- AcCsTe$_2$ (space group R$\bar{3}$m, No. 166), point defect Sb$_{Te}$, Sb doping level: 7.14%: r²SCAN cell length a 4.931 Å, unit-cell parameter c 26.73 Å, change in average atomic volume 0.406 %
- Mo$_2$WS$_5$Te (space group P3m1, No. 156), point defect Sb$_{Te}$, site fraction 1/7: r²SCAN+rVV10 cell length a 3.225 Å, unit-cell parameter c 19.07 Å, mean dopant-site bond length (CN = 3) 2.779 Å, change in average atomic volume -0.283 %
- Bi$_3$SeS$_3$ (space group P2$_1$/m, No. 11), point defect N$_{Se}$, site fraction 1/4: r²SCAN cell length a 8.626 Å, lattice constant b 4.046 Å, unit-cell parameter c 11.64 Å, mean dopant-site bond length (CN = 6) 2.660 Å, change in average atomic volume 0.711 %
- MnNi4 (space group C2/m): r²SCAN cell length a 4.417 Å, lattice constant b 2.550 Å, unit-cell parameter c 10.12 Å, crystallographic density D$_x$ 8.528 g cm⁻³, mean nearest-neighbour (NN) spacing 2.473 Å, average distance between Mn and its 12 nearest neighbours 2.530 Å
- BaAuZnIn (space group R3m): r²SCAN cell length a 4.603 Å, unit-cell parameter c 18.21 Å, crystallographic density D$_x$ 7.669 g cm⁻³, mean nearest-neighbour (NN) spacing 2.949 Å, shortest interatomic distance 2.658 Å
- VZr$_2$Hf$_2$N$_5$ (space group R$\bar{3}$m, No. 166), point defect B$_{N}$ (next to 3 Hf and 3 Zr), site fraction 1/20: r²SCAN cell length a 3.218 Å, unit-cell parameter c 38.56 Å, mean dopant-site bond length (CN = 6) 2.298 Å
- Sc4AgZn2In (space group R-3m), Mg substituting for Zn, 1 in 8: r²SCAN cell length a 4.849 Å, unit-cell parameter c 23.74 Å, mean dopant-site bond length (CN = 14) 3.183 Å, change in average atomic volume 1.200 %
- Cu$_7$Ni$_2$ (space group P$\bar{6}$2m, No. 189): r²SCAN cell length a 6.897 Å, unit-cell parameter c 2.463 Å
- Al$_3$Pd$_5$ (space group Pbam, No. 55), point defect Ga$_{Al}$ (8-fold site), site fraction 1/12: r²SCAN cell length a 5.382 Å, lattice constant b 10.53 Å, unit-cell parameter c 4.040 Å, mean dopant-site bond length (CN = 8) 2.565 Å, change in average atomic volume 0.157 %
- Sn$_2$Cu$_2$P$_3$Sb (space group C2, No. 5): r²SCAN cell length a 12.64 Å, lattice constant b 5.659 Å, unit-cell parameter c 5.625 Å, crystallographic density D$_x$ 5.261 g cm⁻³, mean nearest-neighbour (NN) spacing 2.367 Å, conventional unit cell angle β 114.7 deg
- Y$_5$Ge$_2$O$_{12}$ (space group C2/m, No. 12), point defect F$_{O}$ (site 3 of 4), site fraction 1/24: PBEsol cell length a 12.16 Å, lattice constant b 5.736 Å, unit-cell parameter c 7.148 Å, mean dopant-site bond length (CN = 4) 2.410 Å, change in average atomic volume 0.039 %
- CdI2-type nickel dioxide, point defect Zn$_{Ni}$, Zn doping level: 5.56%: r²SCAN+D3(BJ) cell length a 2.785 Å, unit-cell parameter c 4.377 Å, mean dopant-site bond length (CN = 6) 1.955 Å, change in average atomic volume 0.450 %
- V$_2$NbTa$_3$C$_6$ (space group P3m1, No. 156), point defect Mn$_{V}$ (site 2 of 2), site fraction 1/8: r²SCAN (remark: doubtful) cell length a 3.111 Å, unit-cell parameter c 15.01 Å, mean dopant-site bond length (CN = 6) 2.131 Å, change in average atomic volume 0.364 %
- InNi$_4$U (space group F$\bar{4}$3m, No. 216): PBEsol cell length a 6.922 Å; vs experimental value: a = 6.89 Å (UNi5 type)
- Ni$_3$Co$_8$Rh$_5$ (space group P3m1, No. 156): PBEsol cell length a 2.569 Å, unit-cell parameter c 32.53 Å
- SrBa$_4$B$_3$N$_6$ (space group Im$\bar{3}$m, No. 229): PBEsol cell length a 7.930 Å